Formula & Space group & System & Functional & Shortest O-Rh distance [Å] \\
\hline
Rh & Fm-3m & Mn-O pair (Mn on Rh's site and interstitial O), 108-site supercell, 4.19 Å apart, sharing 1 host neighbour, O beside 4 Rh & DFT (r2SCAN) & 1.91 \\